HSE06 (relaxed in HSE06) predicts that molecular O₂ trapped interstitially in an amorphous In/Ga/Zn oxide, In:Ga:Zn = 5:1:3 (at a site beside a void where it rests at charge 0 as a triplet O2 molecule, with O bonded to Zn at 2.47 Å, In at 2.64 Å, and O bonded to Zn at 2.40 Å, Fermi level at the conduction band minimum, against O2 gas) (remark: a learned potential made the glass; not checked against measurements, and a related check on crystals missed; without dispersion; one site in one model) has a charged-state formation energy (q = 0) of 1.81 eV and a charged-state formation energy (q = -2) of 0.40 eV.